PW91 run on ZrPd3Si3Ge (#6) (remark: doubtful: it includes the strain energy of another functional's geometry) finished: formation energy from the elements = -0.4 eV per atom